Simulation summary

At the r2SCAN+rVV10 level, the reaction Ge-O + HF → Ge-F + H-O of one molecule with one Ge-O bond in vitreous GeO2 (TS, one representative site with initial d(Ge–O) = 1.75 Å and ∠Ge–O–Ge = 132°, attacked Ge neighbors 4 O, leaving O neighbors 2 Ge) (remark: a learned potential made the glass; other bonds change too; the attacked bond doesn't fully break) shows a Bader charge of the attacked Ge of 2.49 e, a Bader charge of the leaving O of -1.29 e, a Bader charge of the molecule's F of -0.77 e and a Bader charge of the transferred H of 0.70 e.
At the r2SCAN+rVV10 level, the reaction Ge-S + HF → Ge-F + H-S of one molecule with one Ge-S bond in amorphous GeS2 (at one 2.35 Å bond picked for a low transition state, with the attacked Ge bonded to 2 S, and the leaving S to 2 Ge at an angle of 83° to the bond, in the product) (remark: a learned potential made the glass; the attacked bond doesn't fully break) shows a Bader charge of the attacked Ge of 1.13 e, a Bader charge of the leaving S of -0.34 e, a Bader charge of the molecule's F of -0.76 e and a Bader charge of the transferred H of 0.03 e.